An O vacancy holding one H (charge 0; as H on metal; the missing O was bonded to 3 Ga; nearest metals Ga at 1.7 Å, Ga at 2.5 Å, Ga at 2.7 Å, Ga at 3.2 Å and Ga at 3.7 Å) in Ga2O3 (amorphous) was studied in HSE06 (remark: not checked against measurements; a learned potential made the glass), where its energy relative to the mean of the two neighbouring charge states (positive if this form is never stable) equals 0.87 eV.